{"compound": "0.50 ML O/Mo(110) in the (2×1) phase (3-fold hollow sites)", "system": "HfCl4 adsorbed, 1.12 nm² cell", "method": "r2SCAN+rVV10", "shortest distance from the molecule's Hf to the surface's Mo [Å]": 3.17}